First-principles data

## 4H-SiC (P63mc), S on C's site next to Ti on Si's site, 4H polytype, charge +1, spin 1/2, on the quasi-cubic site of C and the quasi-cubic site of Si, about Cs symmetry, nucleus: Si with 3 C at 1.84 to 1.85 Å and 1 S at 2.17 Å, 3.78 Å from the atom with the most spin, mean of 2 alike
PBEsol on HSE06 geometries results
remark: not fully relaxed; the isotropic part lacks core polarization
²⁹Si a_iso: -21.0 MHz
axial spin-dipolar term b of the ²⁹Si A-tensor (A∥ = a_iso + 2b): -1.66 MHz

## zinc-blende SiGe (F-43m), Ag on Si's site, an ordered alloy, charge 0, spin 1/2, about Cs symmetry, nucleus: Si with 4 Ge at 2.40 to 2.42 Å, 2.4 Å from the atom with the most spin, mean of 2 alike
PBEsol on HSE06 geometries results
remark: not the lowest state that a search found; not HSE06's ground state; may be spin-contaminated; sensitive to the k-mesh; rough, as it's sensitive to the k-mesh; the isotropic part lacks core polarization
²⁹Si a_iso: 5.52 MHz
axial spin-dipolar term b of the ²⁹Si A-tensor (A∥ = a_iso + 2b): 1.20 MHz

## m-hafnia, Si_Hf–Si_Hf center, charge -1, spin 1/2, about C1 symmetry, nucleus: Si with 3 O at 1.67 to 1.70 Å, part of the defect and with the most spin
HSE06 results
remark: this charge is never the stable one; the isotropic part lacks core polarization
²⁹Si a_iso: -1654 MHz
axial spin-dipolar term b of the ²⁹Si A-tensor (A∥ = a_iso + 2b): -59.4 MHz

## diamond cubic silicon (#227), Se_Si–Au_Si center, charge +2, spin 1/2, about Cs symmetry, nucleus: Si with 4 Si at 2.35 to 2.36 Å, 3.74 Å from the atom with the most spin
DD-PBE0 on HSE06 geometries results
remark: the isotropic part lacks core polarization
²⁹Si a_iso: -8.82 MHz
axial spin-dipolar term b of the ²⁹Si A-tensor (A∥ = a_iso + 2b): -3.30 MHz

## beta-silicon nitride, Hf_Si–C_Si center, charge -3, spin 1/2, about C1 symmetry, nucleus: Si with 4 N at 1.70 to 1.74 Å, 2.6 Å from the atom with the most spin
DD-PBE0 on HSE06 geometries results
remark: the isotropic part lacks core polarization
²⁹Si a_iso: -92.4 MHz
axial spin-dipolar term b of the ²⁹Si A-tensor (A∥ = a_iso + 2b): -3.89 MHz

## monoclinic gallium(III) oxide, Zn_Ga–Si_Ga center, charge +1, spin 1/2, on the Ga site with 4 O at a mean 1.84 Å and the Ga site with 4 O at a mean 1.84 Å, about C1 symmetry, nucleus: Si with 4 O at 1.63 to 1.66 Å, part of the defect, 4.72 Å from the atom with the most spin
HSE06 results
remark: the isotropic part lacks core polarization
²⁹Si a_iso: 0.15 MHz
axial spin-dipolar term b of the ²⁹Si A-tensor (A∥ = a_iso + 2b): -0.13 MHz

## α-Al2O3 (R-3c), Cl on O's site next to Si on Al's site, charge -1, spin 1/2, about C1 symmetry, nucleus: Si with 3 O at 1.84 to 2.03 Å, part of the defect and with the most spin
r²SCAN on HSE06 geometries results
remark: the isotropic part lacks core polarization
²⁹Si a_iso: -886 MHz
axial spin-dipolar term b of the ²⁹Si A-tensor (A∥ = a_iso + 2b): -77.9 MHz

## tetragonal hafnium orthosilicate (#141), Mn_Hf defect, charge -1, spin 2, about C2v symmetry, nucleus: Si with 4 O at 1.61 to 1.63 Å, 2.85 Å from the atom with the most spin
PBEsol on HSE06 geometries results
remark: the isotropic part lacks core polarization
²⁹Si a_iso: 0.46 MHz
axial spin-dipolar term b of the ²⁹Si A-tensor (A∥ = a_iso + 2b): -0.58 MHz

## wurtzite ZnO (P63mc), Ag on Zn's site next to Si on Zn's site, charge +2, spin 1/2, about C1 symmetry, nucleus: Si with 4 O at 1.63 to 1.67 Å, part of the defect, 3.59 Å from the atom with the most spin
r²SCAN on HSE06 geometries results
remark: the isotropic part lacks core polarization
²⁹Si a_iso: 0.18 MHz
axial spin-dipolar term b of the ²⁹Si A-tensor (A∥ = a_iso + 2b): -0.18 MHz